## Mg4Cu (space group I4/m)
r²SCAN results
mean Bader charge (Mg): 0.87 e
mean Bader charge (Cu): -3.47 e